First-principles data

At the r2SCAN+rVV10 level, polar orthorhombic (Pca21) ZrO2 ((101) film at +3% biaxial strain) shows an average Bader charge of Zr of 2.69 e and an average Bader charge of O of -1.35 e.

At the B2GP-PLYP-D3(BJ)//ωB97X-D3(BJ) level, the gas-phase dissociative ionization e⁻ + Zn(NMe2)2 → Zn(NMe2)⁺ + NMe2 + 2 e⁻ (remark: not checked against measurements) shows a 0 K thermochemical threshold energy of 10.23 eV.

At the PBEsol level, rocksalt-structured GaN with 16.7% of its cation sites taken by Ca and 16.7% by Zr (relaxed lattice parameters and positions (zero stress), one Ga32Ca8Zr8N48 SQS, no configurational averaging) (remark: the same calculation in r2SCAN+rVV10 missed its lab check) shows a ΔE relative to wurtzite of 342.4 meV per formula unit.

According to harmonic transition-state theory on RPBE//rev-vdW-DF2, O-assisted conversion of the EtCp ligand on Ir(211) (EtCp* + O* → cyclo[C(CHCH3)CHCHCHCH]* + OH*) has a lg(k_f/s⁻¹) at 200 °C, site-normalised, unit coverages of -5.0, a lg(k_f/s⁻¹) at 300 °C, site-normalised, unit coverages of -1.8, a lg(k_f/s⁻¹) at 400 °C, site-normalised, unit coverages of 0.3 and a base-10 logarithm of the per-site reverse rate constant in s⁻¹ at 300 °C and unit coverages of -1.5.

At the LDA level, polar orthorhombic (Pca21) ZrO2 with Ce on 6.25% of the cation sites (unstressed, one Zr30Ce2O64 SQS, uniform polarization inversion, SA-type oxygen displacement across the cation planes, Pbcm structure on the path) (remark: not checked against measurements) shows a switching barrier E_b of 131.5 meV per formula unit, an energy difference between the reversed and initial states at fixed dopant positions of -0.1 meV per formula unit and a half the switched polarization along c of 68.3 μC/cm².

According to r²SCAN, a Zn atom (bonded to 4 O; 3.39 Å from the defect) at an O vacancy holding one H (charge -1; as H on metal; the missing O was bonded to 1 In, 1 Ga and 2 Zn; nearest metals Zn at 1.6 Å, In at 2.0 Å, In at 2.2 Å, Zn at 2.3 Å and Ga at 3.0 Å) in amorphous multicomponent oxide with In, Ga and Zn cations in a mole ratio of 4:2:3 (remark: such values missed their lab check; a learned potential made the glass; it may ionize in a larger cell; metals trap two of the electrons, and in HSE06 such forms are almost never as stable as charge +1; the sign means little, as η is near 1) has a nuclear quadrupole coupling constant C_Q of ⁶⁷Zn of -15.0 MHz and an electric field gradient asymmetry parameter of 0.99.

According to RPBE//r2SCAN+rVV10, an inhibitor layer of 1,2,4-triazole (bound by triazole → C2H2N3* + ½ H2) on clean (111) surface of copper (1.48 nm² supercell) (remark: r2SCAN+rVV10 missed its lab check on layers' densities and losses) has a reaction energy per added molecule from 0 to 0.7 per nm² of 0.11 eV, a reaction energy per added molecule from 0.7 to 1.3 per nm² of 0.32 eV, a reaction energy per added molecule from 1.3 to 2 per nm² of 0.32 eV, a reaction energy per added molecule from 2 to 2.7 per nm² of 0.30 eV, a reaction energy per added molecule from 2.7 to 3.4 per nm² of 0.21 eV and a reaction energy per added molecule from 3.4 to 4 per nm² of 0.29 eV.

At the RPBE//rev-vdW-DF2 level, the loss of one H atom from adsorbed Rh(CH2CHCH2)(CO)2 to the Al/Rh-terminated RhAl(110) surface, leaving Rh(CH2CHCH)(CO)2* and H* shows an energy barrier for the surface reaction from the adsorbed initial state of 1.35 eV and an apparent activation barrier, referenced to the gas-phase reactant of -0.12 eV.

At the HSE06 ΔSCF on r2SCAN+rVV10 geometries level, a Si atom (in C2H8NSi; bonded to 2 H and N, and to O of the surface) of reacted SiH3(NMe2) (split into C2H8NSi (on O and Zn) and H (on Ga)) on bare amorphous InGaZnO4 (coverage 0.86 per nm²) (remark: its lab check passed, but had no case like this; one small patch, and a learned potential made the glass; other products may be lower) shows a Si 2p3/2 core ionization energy (relative to the vacuum level of the surface with no adsorbate, calibrated using one experimental peak) of 107.60 eV.

According to B3LYP-D4/C-PCM, the second intermediate in the aqueous cleavage of the Si-N bond of Si(NH2)3-NH2 (a cluster model of silicon nitride) by HF with H3O⁺ (3 further explicit waters, etchant at 1 mol/L, its parts already together, associative path; at this point: adduct) has a d(Si–N) for the bond to the leaving group of 1.971 Å, an internuclear separation R(Si–O) of the new bond of 1.670 Å and a new bond–leaving group bond angle of 87 °.

At the r²SCAN level, a Si_N center in wurtzite gallium nitride (spin magnetic moments of 1 and 2 μB in charge states +2 and +1, respectively, metastable in charge state +1) (remark: it has rearranged away from the named sites; one charge is never the lowest (negative U); the same atoms are lower as another defect; a lower electronic state was found; such barriers missed their lab check, and real ones can be far lower) shows a ΔE_b for electron capture, q = +2 (classical, from potential energy curves along the configuration coordinate) of 0.00 eV, a Marcus barrier for electron capture in charge state +2 of 0.00 eV, an E_b,p (classical, CC diagram, q = +1 before capture) of 0.85 eV and a Marcus activation energy for hole capture by the defect in charge state +1 of 0.50 eV.

At the HSE06 level, a F_i center in alpha-germanium (in the energetically most favorable arrangement on its migration route) (remark: the same calculation in r2SCAN missed its lab check) shows a principal value of the isotropic elastic dipole tensor, P, for q = -1 and E_F = E_VBM (positive = expansive) of 2.8 eV.

At the r²SCAN level, wurtzite GaN co-doped with Zn (8.33% of cation sites) and Si (8.33% of cation sites) ((0001) film, ε_xx = ε_yy = 0%, single SQS cell (Ga40Zn4Si4N48), single ferroelectric domain) (remark: the same calculation in r2SCAN+rVV10 missed its lab check) shows a piezoelectric modulus d33,f of a laterally clamped film along the surface normal of 1.72 pm/V.

According to RPBE//rev-vdW-DF2, the reaction NiCp(NO)* → Ni(cyclo[CCHCHCHCH])(NO)* + H* on Al/Ni-terminated NiAl(110) has an energy barrier for the surface reaction from the adsorbed initial state of 1.88 eV and an apparent activation barrier, referenced to the gas-phase reactant of 1.30 eV.

At the transition-state theory on rev-vdW-DF2//r2SCAN+rVV10 level, the reaction Hf(OtBu)4 → Hf(OtBu)3* + OtBu* (Hf(OtBu)4 = tetrakis(tert-butoxo)hafnium) at a full inhibitor layer of butanethiol (bound by BuSH → C4H9* + S* + ½ H2; 2.7 per nm²) on clean (110) surface of tungsten (1.48 nm² surface unit cell, gas-phase pressure of 10 Pa) (remark: not checked against measurements; the inhibitors move aside, over an unknown barrier; the product can fall back, so it assumes a further step that takes 1 s; with estimated vibrations) shows a log10 of net reaction events per site per second at 150 °C, disregarding competing reactions of -38.5, a log10 of net reaction events per site per second at 250 °C, disregarding competing reactions of -34.9 and a log10 of net reaction events per site per second at 350 °C, disregarding competing reactions of -32.7.

According to HSE06, a B_i center in hafnium oxide in #29 (in the energetically most favorable arrangement on its migration route) (remark: a rival form or path lies close; not checked against measurements) has a relaxation volume for q = -1, E_F at the VBM of 6.7 Å3 and a defect relaxation volume in charge state -1 at E_F = E_CBM of 5.3 Å3.

According to PBEsol ΔSCF on r2SCAN+rVV10 geometries, an O atom (bonded to C and Si, and to Si of the surface) of intact adsorbed SiMe3(OMe) on clean NiSi(010) (Pnma setting, b the shortest axis) (surface concentration Γ = 0.89 nm⁻²) (remark: its lab check passed, but had no case like this; the thin slab distorts; the surface is metastable, as it has a lower form) has an O 1s BE (vs. E_F, one-point calibration to experiment) of 533.85 eV.

At the PBEsol level, LaNi4B in P6/mmm (r2SCAN structure) shows a resistivity–mean free path product for transport along a, constant-λ approximation of 29.7 ×10⁻¹⁶ Ω m², a resistivity–mean free path product for transport along c, constant-λ approximation of 8.85 ×10⁻¹⁶ Ω m² and a resistivity × mean free path (constant MFP, based on direction-averaged conductivity) of 16.6 ×10⁻¹⁶ Ω m².

At the rev-vdW-DF2 level, the reaction PF* → F* + P* on Mo(110) (remark: this method missed its lab check) shows an energy barrier for the surface reaction from the adsorbed initial state of 0.51 eV.

At the HSE06-D3(BJ) on r2SCAN+rVV10 geometries level, a parallel bilayer of MgCl2 on H-MoTe2 in AbA CaB stacking (stacking listed bottom to top, anions in uppercase, layers strained to a common in-plane lattice constant) (remark: not checked against measurements) shows a dipole potential step (upper vacuum relative to lower vacuum) of 141.9 mV.

According to TASK, a Si vacancy near the interface of pseudomorphic Si0.5Ge0.5 on Si(001) (0.7 Å into the Si from interface 1, at a site bonded to 1 Ge + 3 Si) (remark: one site in one model; shallow levels aren't counted; the defect moves or rebonds away from this site) has a thermodynamically stable charge state for E_F at the Si0.5Ge0.5 valence band maximum of -1 e and a q (E_F at Si0.5Ge0.5 CBM) of -2 e.

According to HSE06 ΔSCF on r2SCAN+rVV10 geometries, a C atom (in C5H13O2Si; bonded to 2 H, C and Si) of the adsorbed product of the step Si-H* + Si(nPr)(OMe)3 → Si-Si(nPr)(OMe)2* + MeOH on H-terminated Si(100)-(2×1) (one H per dimer atom) (surface concentration Γ = 0.85 nm⁻²) (remark: its lab check passed, but had no case like this; the product may have lower forms) has a C 1s core ionization energy (relative to the vacuum level of the surface with no adsorbate, calibrated using one experimental peak) of 288.87 eV.

At the r²SCAN level, the Pd adatom on Pd/Si-terminated Fe2P-type Pd2Si(0001) (ideal cut, lowest-energy termination) (remark: this method missed its lab check on pure metals' adatoms; the crystal distorts easily, so it may depend on the cell) shows a diffusion barrier E_m of 0.50 eV and an activation energy for diffusion (formation + migration), stoichiometric crystal at 300 °C of 1.17 eV.

At the RPBE level, Ge on Ru's site in RuAl in Pm-3m (remark: not checked against measurements) shows a relative formation energy of Ge (most stable site = 0) under extreme Ru-rich conditions, at which a native defect forms at no energy cost of 2.34 eV, a relative formation energy of Ge (most stable site = 0) under extreme Al-rich conditions, at which a native defect forms at no energy cost of 0.25 eV and a relative formation energy of Ge (most stable site = 0) at chemical potentials midway between the two limits of 1.30 eV.

According to r2SCAN+rVV10, a surface Si atom (bonded to 3 Co and 3 Si, and to F of the adsorbate; 0.6 Å above the adsorbate-free surface's top heavy atom) beside reacted MoF6 (split into F4Mo (on Co and Si) and 2 × F (on Si)) on CoSi2(111) (bare, Si-Co-Si termination) (surface concentration Γ = 0.91 nm⁻²) (remark: other products may be lower) has a distance from Si to its nearest bonded Co neighbour of 2.35 Å, a length of the longest silicon–cobalt bond of 2.41 Å, a d_min(Si–Si) of 2.38 Å, a maximum Si–Si bond length of 2.41 Å and a substrate–adsorbate bond distance d(Si–F) of 1.60 Å.

At the PBEsol level, polar orthorhombic (Pca21) HfO2 with Si on 6.25% of the cation sites (relaxed lattice parameters and positions (zero stress), one Hf30Si2O64 SQS, no configurational averaging) (remark: not checked against measurements) shows a cell length a of 5.265 Å, a b of 4.988 Å and a unit-cell edge c of 5.015 Å.

At the LC-ωPBE-D3(BJ)/SMD//B3LYP-D4 level, aqueous Y-O scission with HCl as the etching species (YF2(H2O)-OY(OH)2(H2O) cluster for Y2O3) (3 extra explicit H2O, [preassociated etchant] = 1 M, via initial coordination of the entering group to the metal) (remark: this method missed its lab check; in ωB97M-V/SMD it lies below a neighboring minimum, so is no barrier from that side; includes the metal's uptake of water; the metal may hold too few waters; forms with a further bridge, which can be much lower, were left out) shows a Gibbs free energy of TS2 (Y–O bond cleavage) relative to the separated reactants at 25 °C of -104.1 kJ/mol.

At the r2SCAN-D4/SMD//B3LYP-D4 level, Ge–O bond cleavage in Ge(OH)F2-OGe(OH)3 (a cluster model of GeO2) by HF2⁻ in aqueous solution (1 M etchant, 3 more waters treated explicitly, associative channel) (remark: this method missed its lab check) shows a largest free energy barrier at 25 °C measured from the reactants or any preceding on- or off-pathway minimum of 40.9 kJ/mol and a base-10 logarithm of the per-bond Eyring rate in s⁻¹ at 25 °C and an etchant concentration of 1 mol L⁻¹ of 5.6.

At the HSE06-D3(BJ)//r2SCAN+rVV10 level, the reaction Zr(py)2* + 4 F* → ZrF4(py)2(g) (py = pyridine) at the added Zr atom (originally bonded to 6 F) on β-ZrF4(100) carrying one extra ZrF4 formula unit (1.54 nm² surface cell) (remark: not checked against measurements; a state may be metastable; crowded by its periodic images) shows an energy to desorb the etch product of 2.71 eV.

According to r2SCAN+rVV10, methoxo(methyl)bis(methylcyclopentadienyl)hafnium adsorbed on amorphous TiO2 film surface with an areal OH density of 4.1/nm² (1.46 nm² supercell) (remark: one patch of a glass that a learned potential made) has an adsorption-induced change in cell dipole moment, positive with the positive end outward of 0.44 e Å, a zero-point correction to the adsorption energy, ΔE_ZPE of 0.14 eV and a harmonic entropy change of adsorption, ΔS_ads(250 °C, 1 bar) of -268 J/(mol K).

At the ωB97M-V without VV10//ωB97X-D3(BJ) level, gaseous Ti(MeCp)Cl3 (name: trichloro(methylcyclopentadienyl)titanium) (remark: not checked against measurements) shows a mean static electronic polarisability of 21.1 Å3.

At the PBEsol level, RP Ca2TiO4 (+2% biaxially strained (001) film, P42/ncm structure, axes as in the high-symmetry RP parent cell, a ≤ b) (remark: the same calculation in PBEsol on the r2SCAN+rVV10 structure missed its lab check) shows an optical dielectric constant along the a axis of 5.12, an electronic dielectric constant ε_∞ along b of 5.12 and a clamped-ion dielectric constant in the c direction of 4.78.